Computed values

According to PBEsol, a Hf atom occupying a Ti lattice site (HfTi) in ZrTiMoIr (F-43m) (1 out of 8) has a substitutional energy of 0.08 eV.
According to PBEsol, a neutral Al-site vacancy (VAl) in ordered In0.6Al0.4N (Imm2) (30-atom cell, chemical potentials of the pure elements) has a defect formation energy of 9.02 eV.
At the r²SCAN+rVV10 level, the NbW (0 1 0) surface (Cmmm) (9.1 Å thin film) shows a D(E) averaged from about 0.2 eV below to about 0.2 eV above EF of 0.796 states/eV per atom.
According to TASK, a neutral C interstitial (C_i) in ZrRh6Ge4 (P-6m2) (supercell of 33 atoms) has a D(E) averaged from about 0.4 eV below to about 0.4 eV above EF of 0.393 states/eV per atom.
According to r2SCAN, CaMgCu (P-62m) has an enthalpy of formation of -0.09 eV/atom.
At the r2SCAN level, the ScZr2Co (1 0 0) surface (Pnma) (12.3 Å thin film) shows an avg. NN distance rNN of 2.490 Å, a film thickness (nucleus to nucleus) of 11.21 Å and a minimum interatomic distance of 2.368 Å.
According to HSE06, the CoPt2Cu2 (11-20) surface (R3m) (6.7 Å thin film) has a net spin moment of 0.50 μ_B/atom.
According to r2SCAN, W substituting for Ge (site 1 of 2) in GeSe2 (Fdd2) (1 in 12) has a cell length a of 12.42 Å, a unit-cell edge length b of 24.00 Å, a mean distance between the dopant and its 4 nearest neighbours of 2.372 Å and a change in cell volume per atom of 0.708 %.
According to r2SCAN, Fe6Ga (C2/m) has a cell length a of 7.053 Å, a unit-cell edge length b of 4.073 Å, a c lattice constant of 6.259 Å, a density of 8.066 g cm⁻³, an avg. NN distance rNN of 2.438 Å and a mean nearest-neighbour (NN) distance of gallium for a coordination number of 14 of 2.664 Å.
At the r2SCAN level, the (101) surface of La5Ag4Al (P4/mmm) (11.0 Å film) shows a surface energy γ of 1.04 J m-2.
According to PBEsol, the (100) surface of Si4CGe3 (I-42m) (5.2 Å film) has a surface energy γ of 1.23 J m-2.
According to r2SCAN, Ni2AuZn (P4/mmm) has a net spin moment of 0.18 μ_B/atom.